Within r2SCAN+rVV10, monoclinic CoPS3 (C2/m, no. 12) (remark: doubtful: two programs disagree under rev-vdW-DF2) is found to have an average nearest-neighbor distance ⟨dNN⟩ of 2.116 Å.
Within DFT (PBEsol), tetragonal CsLiHgTe2 (I-4m2, no. 119) is found to have a hole conductivity effective mass (directional harmonic mean) of 0.243 m0, a Hill shear modulus of 11.96 GPa, a modulus of elasticity (Hill average) of 30.08 GPa, an elastic constant C11 of 45.71 GPa and an elastic constant C12 of 7.90 GPa.
monoclinic NaRuO3 (P21/m, no. 11) was studied in r2SCAN meta-GGA (remark: doubtful: two programs disagree under PBEsol), where its spin polarization P close to the Fermi level equals 99.98 %.
tetragonal BiAsS4 (I-4, no. 82) was studied in DFT (PBEsol) (remark: doubtful: the cell is unstable against strain in DFT), where its modulus of elasticity (Hill average) equals 25.80 GPa, its Poisson's ratio (Hill) equals 0.363, its polycrystalline longitudinal sound velocity equals 3.064 km/s, its transverse elastic wave velocity in the polycrystal equals 1.422 km/s and its elastic Debye temperature θD equals 164.5 K.
Zr2RuPt3Si4 (P-4m2) (at 20 GPa) was studied in WC, where its mean density of states in a window of roughly ±0.2 eV centred on EF equals 0.327 states/eV per atom.
Within DFT (PBEsol), orthorhombic CsAuTe (Cmcm, no. 63) is found to have a calculated VBM–CBM gap of 1.6 eV.
rhombohedral MnPt7 (R-3m, no. 166) was studied in r2SCAN meta-GGA (remark: doubtful), where its mean density of states in a window of roughly ±0.4 eV centred on EF equals 0.958 states/eV per atom.
Within DFT (PBEsol), SrTl2P2 (P63/mmc) is found to have an E_form of -0.4 eV per atom.